Simulation summary

| Crystal | Space group | Case | Method | Remark | Formation energy [eV per atom] |
|---|---|---|---|---|---|
| PdBrCl | R-3m | 2 + 2 superlattice | vdW-DF-cx | - | -0.48 |
| In3GaTe2S2 | P3m1 | - | SCAN | doubtful: it includes the strain energy of another functional's geometry | -0.53 |